Calculated properties

compound, symmetry, case, theory, surface energy [J/m²]
ScSb, "Pm-3m, #221", (210) slab, r²SCAN+rVV10, 0.4
ScCrC2, P63/mmc, (20-23) surface, DFT (r2SCAN), 2.2
Ti2Zn2Al, "Cmmm, #65", (010) slab, DFT (r2SCAN), 1.7
Bi2SbSe, R-3m, (11-20) surface, r²SCAN+rVV10, 0.3
In2GeS, "I-42d, #122", (110) slab, DFT (r2SCAN), 0.5
Mn2FeSn, "Imm2, #44", (001) slab, DFT (r2SCAN), 1.5
Ca2SnO4, Pbca, (001) surface, DFT (r2SCAN), 1.0
ReCd7In16Ge8As32, "I-42m, #121", (110) slab, r²SCAN+rVV10, 0.7